DFT results

Crystal & Symmetry & System & Method & Result \\
\hline
ScNb3Mn4Be4 & Pmm2 & - & r²SCAN & density 6.03 g/cm³; energy above competing phases 69 meV/atom; cohesive energy 4.38 eV/atom; states at Fermi level 0.71 per eV per atom \\
Ga$_{3}$MnAc & Pm-3m & double counting: fixed, bands: pbesol, kelvin: 600 & PBEsol+DMFT at 600 K with a fixed double counting & magnetic ions' share of the states at the poorer edge of the gap by DMFT, taken as 0 if there is no gap or a wide band sets it 0.00 % \\
Rh$_{3}$ScO$_{6}$ & Pca2$_{1}$ & - & r²SCAN & density 7.03 g/cm³; energy above competing phases 28 meV/atom; cohesive energy 5.35 eV/atom \\
Ba2Ti2O5 & P4/mmm & - & r²SCAN & energy of formation -3.14 eV/atom \\